Simulation summary

At the r2SCAN level, hexagonal Y7Cu3 (P63mc) shows a magnetisation of 0.10 T and a spin polarisation at Fermi level of -12 %. According to r²SCAN+rVV10, orthorhombic RbGd2CuSe4 (Cmcm) has an electron density of states mass of 1.0 m_e, an effective density of conduction states at 300 K of 2.6e+19 per cm³, a distance to the next conduction band of its spin of 0.00 eV, a hole mass of 0.85 m_e, a hole density of states mass of 1.1 m_e and an effective density of valence states at 300 K of 2.7e+19 per cm³.